Calculated properties

* amorphous SiO2 slab bearing 4.1 OH per square nanometer of surface, band of the Hf-O stretch of O bonded to C and Hf (mixed with the O-C stretch of CH3 bonded to O; one mode per cell) at the reacting site after the step O-H* + O-Hf(OMe)3* → (O)2Hf(OMe)2* + MeOH (earlier: Hf(OMe)4 monomer binds at O-H and loses OMe as MeOH), 1.5 nm² cell: PBEsol (remark: one small patch, and a learned potential made the glass; the product may have lower forms) average interatomic distance in the bonds that stretch 1.894 Å